Crystal	Space group	System	Functional	Result
Cd2Rb2SSe2	C2/m, monoclinic	(110) surface, t_film = 8.1 Å	r2SCAN meta-GGA	surface energy 0.32 J/m²
Hf3Si	I-4, tetragonal	(100) surface, t_film = 10.8 Å	DFT (PBEsol)	surface energy 2.15 J/m²
Pd3Ti	I4/mmm, tetragonal	(100) surface, t_film = 5.8 Å	r2SCAN+rVV10	surface energy 2.37 J/m²
Ru8Nb3TaTi4	R-3m, rhombohedral	-	MACE-MPA-0 (machine-learned potential)	shear modulus (Hill average) 49.89 GPa; Young's modulus (Hill average) 138.5 GPa; elastic constant C11 277.7 GPa; elastic constant C12 172.4 GPa; elastic constant C13 167.6 GPa; elastic constant C33 281.8 GPa
In3Zn6YLa2Mg3	F222, orthorhombic	-	MACE-MPA-0 (machine-learned potential)	volume 22.4 Å³ per atom
NiB	Cmcm, orthorhombic	O_B, 12.5% O-doped	HSE06 hybrid DFT	density of states within about 0.4 eV of the Fermi level 0.214 states/eV per atom
Cu2Ni3Co2	Cm, monoclinic	-	r2SCAN meta-GGA	net magnetic moment 0.81 μB per atom
PtV2Ta	Ama2, orthorhombic	-	r2SCAN meta-GGA	density of states within about 0.4 eV of the Fermi level 1.118 states/eV per atom; energy of mixing from V3Pt and Ta3Pt in the Pm-3n structure 29.37 meV/atom